Simulation summary

Task: estimate the PBE0@PBE result for a (112̄0)-oriented surface of ZnMgSSe in P3m1 (7.9 Å film).
Answer: electron affinity (EA) 2.84 eV

Task: estimate the PW91 result for NbAu₃SeS₃ in R3m.
Answer: electron effective mass m* 0.23 m₀

Task: estimate the DFT-PBEsol result for the point defect Sb_Sn in Sn₃SiO₈ in R3̄ (1 in 6).
Answer: length of lattice vector a 6.936 angstrom, lattice constant c 8.862 angstrom, average distance from the dopant site to its 6 nearest neighbors 2.122 angstrom and change in cell volume per atom 1.548 %

Q: What does DFT-PBEsol give for the point defect Al_Cd in cadmium mercury selenide (CdHgSe₂) in P3m1 (1 in 9)?
A: The energy of substitution is -0.17 eV.

Q: What does DFT-PBEsol give for cobalt platinum silicide (Co₃PtSi₄) in R3?
A: The length of lattice vector a is 6.346 angstrom and the lattice constant c is 7.886 angstrom.

Task: estimate the DFT-PBEsol result for titanium tantalum hafnium silicide (Ti₂TaHfSi₄) in Pmmm.
Answer: density of states within about 0.4 eV of the Fermi energy 0.544 states/eV per atom

Q: What does PET-MAD-S 1.6 (machine-learned potential) give for Hf₂CN in P3̄m1?
A: The E_f is -1.42 eV per atom.

Task: estimate the LAK result for the neutral point defect V_Te (site 5 of 6) in a sheet of BiSb₃Te₆ (20-atom cell, from the pure elements) (remark: doubtful: it includes the strain energy of another functional's geometry).
Answer: formation energy E_f 0.97 eV

Q: What does DFT-PBEsol give for a (100)-oriented surface of hafnium dioxide in Pca2₁ (5.2 Å film)?
A: The average distance from each atom to its closest neighbor is 1.983 angstrom, the film thickness (nucleus to nucleus) is 4.472 angstrom and the shortest interatomic distance is 1.977 angstrom.

Task: estimate the DFT-PBE result for the point defect C_N in w-boron nitride in P6₃mc (1 in 18).
Answer: theoretical largest energy gap near the Fermi level 4.698 eV and theoretical E_LUMO − E_HOMO 0.000 eV
In the lab, undoped BN (phase not stated) shows a band gap of 6.4 eV (300 K, indirect).

Task: estimate the DFT-PBEsol result for the neutral point defect V_Sc (site 1 of 3) in scandium indium nitride (Sc₅In₂N₇) in C2/m (28-atom cell).
Answer: theoretical largest energy gap near the Fermi level 1.074 eV and theoretical E_LUMO − E_HOMO 0.000 eV

Task: estimate the HSE06@PBE result for SnCs₂Br₅Cl in I4mm.
Answer: theoretical band gap Eg 2.45 eV

Q: What does DFT-PBE give for the (001) surface of ZnS2 in Pa-3 (9.0 Å film)?
A: The electron affinity (EA) is 3.83 eV.

Task: estimate the DFT (LDA) result for a neutral Li vacancy (site 3 of 5) in Li5PCl2 in P2/m (32-atom cell) (remark: doubtful).
Answer: total spin moment ms of the cell 0.015 Bohr magnetons and largest local magnetic moment (spin contribution) 0.002 Bohr magnetons

Task: estimate the DFT (LDA) result for a (112̄0)-oriented surface of Si₂CGe in P3m1 (5.2 Å film) (remark: doubtful: it includes the strain energy of another functional's geometry).
Answer: E_surf 0.94 J m-2

Q: What does DFT (LDA) give for molybdenum platinum telluride (MoPtTe₄) in P6̄m2?
A: The density of states within about 0.4 eV of the Fermi energy is 0.499 states/eV per atom.

Task: estimate the RPBE result for the (001) surface of beta-tin Si in I41/amd (4.6 Å film).
Answer: electron work function 3.97 eV
Experimentally, Si (Fd-3m) has a work function of 4.85 eV (single crystal, (001) face, 2x1 reconstructed clean surface).

Task: estimate the MACE-MPA-0 (machine-learned potential) result for a (100)-oriented surface of Ga₂PAs in C2/m (13.1 Å film).
Answer: E_surf 0.71 J m-2

Q: What does PET-MAD-S 1.6 (machine-learned potential) give for In2Al2As3Sb in Pm?
A: The Hill-averaged shear modulus GH is 29.08 GPa, the Young's modulus (Voigt–Reuss–Hill average) is 74.71 GPa, the highest zone-center phonon frequency of the computed cell is 339.2 cm⁻¹, the Poisson's ratio (Voigt–Reuss–Hill average) is 0.285, the empirical-model Hv is 4.390 GPa and the longitudinal sound velocity vl (polycrystalline) is 4.465 km/s.

Q: What does TPSS give for a nanosheet of tungsten molybdenum sulfide (WMoS₄) in Pmma (1 layer)?
A: The ionization potential is 5.86 eV.

Task: estimate the DFT-PBE result for zinc-blende ZnS in F-43m.
Answer: mean electronic dielectric constant ε∞ 5.924, static refractive index n(0) averaged over directions 2.434 and birefringence (ne − no) 0.000
In the lab, it shows an electronic permittivity of 5 (zincblende) and a refractive index of 2.36 (cubic, polycrystal, at 600 nm, CVD, hot isostatically pressed, multispectral grade). In the lab, ZnS (wurtzite, P63mc) shows a size of the birefringence of 0.004 (single crystal, at 1400 nm).

Q: What does HSEsol give for a (110)-oriented surface of sodium silver oxide (NaAgO) in F4̄3m (8.1 Å film)?
A: The electron affinity (EA) is 3.17 eV.

Task: estimate the LAK result for Cd₃SSe₂ in R3 (remark: doubtful: it includes the strain energy of another functional's geometry).
Answer: E_f -0.85 eV per atom

Task: estimate the DFT-r2SCAN result for the (010) surface of Al5GaSb6 in Cm (13.2 Å film).
Answer: ionization potential 5.00 eV